Computed values

Formula, Case, Theory, Remark, Result
polar orthorhombic Pca2₁ HfO2 with Al on an Hf site paired with a vacant O site at the 180° domain wall on (100), "tetragonal mode preserved across the wall, polar layers in registry, charge state +1, defect pair at (0, 0, 0) and (0.25, -0.25, 0.25) in the nonpolar parent cell, 3-fold coordinated O site, one pair per 51 Å² of wall, wall motion with O remaining inside its cation tetrahedron", r²SCAN on r²SCAN+rVV10 geometries, not checked against measurements; depends on the cell's width, "ΔE‡ for motion of the undefected domain wall, same area of wall 0.321 eV"
gas-phase dissociation In(NEtMe)3 → In(NEtMe)2 + NEtMe, -, PBE0-D3(BJ)//ωB97X-D3(BJ), not checked against measurements, D_0 2.14 eV
hydroxylated (101) face of α-cristobalite (SiO2) bearing 4.9 Q³ silanols per nm², "etch step (*O)3SiCl + H2O(g) → (*O)2SiCl(OH) + *OH (H2O breaking the Si-O back bond), supercell cross-section 1.63 nm²", r²SCAN+rVV10, -, new Si-O bond length in the product 1.63 Å; new O-H bond length in the product 0.98 Å
"(2,4-dimethylpentadienyl)(ethylcyclopentadienyl)ruthenium adsorbed on TiN(111), with a full layer of O in the places of the next N", "coverage 1.08 per nm², intact", vdW-DF2, not checked against measurements; an idealized termination; a bond of the surface opens, adsorption energy (negative if bound) -1.72 eV